First-principles data

the barium iridium oxide Ba$_{3}$IrO$_{7}$ in P4/mbm, tetragonal was studied in HSE, where its largest spin moment on one atom equals 0.453 μB.
Within r²SCAN, the (11-20) surface of nickel platinum oxide NiPtO$_{3}$ in R-3, rhombohedral (5.1 Å film) (remark: not the ground state) is found to have a largest spin moment on one atom of 1.457 μB.
The (10-10) surface of Li3CeBi2 in P-3m1 (12.1 Å film) was studied in HSEsol, where its largest spin moment on one atom equals 0.998 μB.
the H$_{2}$MnOCl$_{2}$(100) surface in Pnma, orthorhombic (8.9 Å film) was studied in r²SCAN (remark: doubtful: the result may have an error that comes from the set-up or the analysis), where its largest spin moment on one atom equals 4.382 μB.
the intermetallic NiAgCu$_{3}$(11-20) surface in R3m, rhombohedral (3.9 Å film) was studied in GGA-PBEsol, where its largest spin moment on one atom equals 0.610 μB.
Within HSE, RbK₂TiCl₆ in R-3, no. 148 is found to have a largest spin moment on one atom of 0.881 μB and an energy of mixing from K3TiCl6 and Rb3TiCl6 in the R-3 structure of 6.008 meV/atom.
Within DFT-LDA, cubic perovskite strontium ferrate(IV) in Pm-3m, cubic is found to have a largest spin moment on one atom of 2.519 μB. When it is measured, the ordered moment is 2.7 μB (cubic perovskite, for Fe, spiral order, near-stoichiometric oxygen).
the lanthanum cobalt nickel oxide La$_{2}$CoNiO$_{6}$ in R-3, rhombohedral was studied in HSE12s, where its largest spin moment on one atom equals 1.689 μB.